First-principles data

crystal & symmetry & case & theory & formation energy [eV] \\
\hline
AgNiO4Pt & Imma & neutral missing silver atom, 28-atom cell, from the pure elements & PBEsol & 0.43 \\